DFT results

## MoS2Se2Ta (P3m1), P-on-S substitution (next to 3 Ta), 1 in 8
optB88-vdW results
density of states within about 0.4 eV of the Fermi energy: 0.367 states/eV per atom

## ThCr2Si2-type Co2LaP2, neutral missing P atom, 25-atom cell
r2SCAN meta-GGA results
remark: doubtful: the run may have ended in a false, metastable or unconverged electronic or spin state
density of states within about 0.4 eV of the Fermi energy: 0.675 states/eV per atom
spin polarization ratio near the Fermi energy: 14.05 %
total spin magnetic moment of the cell: 1.284 Bohr magnetons
largest atomic spin magnetic moment: 0.386 Bohr magnetons

## Ir3Pd (Pm-3m)
DFT (PBE) results
density of states within about 0.4 eV of the Fermi energy: 1.488 states/eV per atom
modulus of rigidity (Hill average): 140.5 GPa
E_VRH: 364.4 GPa
highest Γ-point phonon frequency of the simulation cell: 204.8 cm-1
mixing enthalpy (reference states: Pd and Ir, both in space group Fm-3m): 178.3 meV per atom
VRH Poisson's ratio: 0.297

## Pt8GeSi3 (C2/m), neutral Si vacancy (site 2 of 2), 24-atom cell
r2SCAN meta-GGA results
density of states within about 0.4 eV of the Fermi energy: 0.305 states/eV per atom

## Hf3ZrNb2N6 (P3m1), neutral Nb vacancy (site 1 of 2), 36-atom cell
DFT (PBE) results
density of states within about 0.4 eV of the Fermi energy: 0.280 states/eV per atom

## Ni4AgCuSn2 (P4/mmm), Sb substituting for Sn (14-fold site), 25% Sb
DFT-LDA results
density of states within about 0.4 eV of the Fermi energy: 0.587 states/eV per atom

## palladium (I4/mmm), neutral B at an interstitial site, under +1% of biaxial strain in the (001) plane, 27-atom cell
r2SCAN meta-GGA results
remark: doubtful
density of states within about 0.4 eV of the Fermi energy: 1.327 states/eV per atom

## ilmenite silver bismuthate
DFT (PBEsol) results
remark: doubtful
density of states within about 0.4 eV of the Fermi energy: 0.242 states/eV per atom

## Ag5NiSn2 (Pmm2)
DFT (PBEsol) results
density of states within about 0.4 eV of the Fermi energy: 0.373 states/eV per atom

## rock-salt titanium carbide (Fm-3m)
RPBE results
density of states within about 0.4 eV of the Fermi energy: 0.156 states/eV per atom

## CoGe2Ni (Pmc2_1), under +2% of biaxial strain in the (100) plane (on the ordered crystal's own axes)
r2SCAN meta-GGA results
density of states within about 0.4 eV of the Fermi energy: 0.399 states/eV per atom

## MoN2W (P6_3/mmc), C-on-N substitution, 1 in 16
DFT (PBEsol) results
density of states within about 0.4 eV of the Fermi energy: 0.389 states/eV per atom

## Br2Fe2O5Sr3 (I4/mmm), Cd-on-Fe substitution, 1 in 4
PBE+D3(BJ) results
remark: not the ground state; doubtful
density of states within about 0.4 eV of the Fermi energy: 0.219 states/eV per atom
spin polarization ratio near the Fermi energy: -29.82 %

## Li2Sn5 (P4/mbm)
DFT-LDA results
remark: doubtful
density of states within about 0.4 eV of the Fermi energy: 0.323 states/eV per atom

## N2NbZr (Pmma)
revTPSS results
density of states within about 0.4 eV of the Fermi energy: 0.395 states/eV per atom

## Ge7Sn (Amm2)
optB88-vdW results
density of states within about 0.4 eV of the Fermi energy: 0.060 states/eV per atom

## Al4TaTi (Amm2), neutral missing Al atom (site 2 of 4), 36-atom cell
DFT (PBE) results
density of states within about 0.4 eV of the Fermi energy: 0.436 states/eV per atom

## C2ScTa (R-3m), B-on-C substitution, 1 in 14
r2SCAN meta-GGA results
density of states within about 0.4 eV of the Fermi energy: 0.177 states/eV per atom

## Nb6InSn (Pm-3), neutral In-on-Sn antisite, 32-atom cell
RPBE results
density of states within about 0.4 eV of the Fermi energy: 1.226 states/eV per atom

## C15 V2Zr (Fd-3m), Hf-on-Zr substitution, 1 in 8
r2SCAN meta-GGA results
density of states within about 0.4 eV of the Fermi energy: 1.696 states/eV per atom

## TaIrO4 (Pmn21)
DFT (PBE) results
density of states within about 0.4 eV of the Fermi energy: 0.332 states/eV per atom

## Hf3ZrTi2N6 (P-1), neutral N vacancy (next to 3 Hf, 1 Ti and 2 Zr), 24-atom cell
r2SCAN meta-GGA results
density of states within about 0.4 eV of the Fermi energy: 0.373 states/eV per atom

## Bi2Ca5In2Sr3 (Fmm2)
DFT (PBE) results
density of states within about 0.4 eV of the Fermi energy: 0.668 states/eV per atom
enthalpy of mixing ΔH_mix from the P4mm end members Ca4InBi and Sr4InBi: -17.50 meV per atom

## CoNi2S4 (Fddd), Al-on-Co substitution, 1 in 4
optB88-vdW results
density of states within about 0.4 eV of the Fermi energy: 0.542 states/eV per atom